TaScO4 [Cmc21] by GGA-PBE (remark: doubtful) => mean electron mass 2.15 electron masses
TiZrNbN3 [P3m1] by GGA-PBE => density of states within about 0.2 eV of the Fermi level 0.393 states/eV per atom
C15 Pd2Ca, external pressure of 3 GPa by r²SCAN => volume 18.4 Å³ per atom
Pb2ZrSnO6 [I4/m], at 8 GPa by GGA-PBEsol => lattice constant a 5.651 Å, lattice constant c 8.206 Å, density 9.128 g/cm³, mean distance to the nearest neighbour 2.147 Å
AlVC2 [P3m1], +2% biaxial strain in the (0001) plane, other dimensions held by GGA-PBE (remark: doubtful) => energy relative to the unstrained cell 13.59 meV/atom
SnC [P63mc] by GGA-PBE => lowest optical phonon at the zone centre (negative if imaginary) 75.36 cm⁻¹
Ti7HfSi7Ge [Pm], external pressure of 4.5 GPa by GGA-PBEsol => density of states within about 0.4 eV of the Fermi level 0.372 states/eV per atom
ZnCdMg2S4 [P4mm] by GGA-PBE => lowest optical phonon at the zone centre (negative if imaginary) -66.39 cm⁻¹, mean electronic relative permittivity 7.287, long-wavelength refractive index (mean over directions) 2.700
WTiCP [R3m] by PET-MAD-S 1.6 (machine-learned potential) => shear modulus (Hill average) 111.2 GPa, Young's modulus (Hill average) 283.7 GPa, elastic constant C11 350.7 GPa, elastic constant C12 136.2 GPa, elastic constant C13 143.6 GPa, elastic constant C33 344.5 GPa
GaY3N4 [Cmmm], constrained to the Y3InN4 lattice by GGA-PBE => calculated smallest direct gap 0.649 eV
Nb2S3Se [P-6m2], P-6m2 order with 15% unlike pairs by r²SCAN (remark: doubtful: it includes the strain energy of another functional's geometry) => energy of formation -1.15 eV per atom
MoWSTe3 [Pmc21], (001)-plane biaxial strain: +3%, cell clamped out of plane by HSE06@PBE (remark: doubtful: the step to a band edge, which was taken from another method's bands, may not hold here) => calculated band gap 0.84 eV
Nb2LiO5 [Cmmm], under uniaxial strain of +2.25% in the [010] direction by GGA-PBE => density of states within about 0.2 eV of the Fermi level 0.233 states/eV per atom
GaBNAs [Pmm2] by GGA-PBEsol => energy of formation -0.12 eV per atom
WTaC2 [R-3m], (10-10)-plane biaxial strain: -4.5%, cell clamped out of plane by GGA-PBE => density of states within about 0.2 eV of the Fermi level 0.355 states/eV per atom, mean Fermi velocity 7.661 10⁵ m/s, energy relative to the unstrained cell 128.4 meV/atom, mean in-plane stress, positive in tension -46.67 GPa
SnTiBa2O6 [P4/mmm], ε_biax = -0.5% in the (001) plane by GGA-PBEsol => volume 13.3 Å³ per atom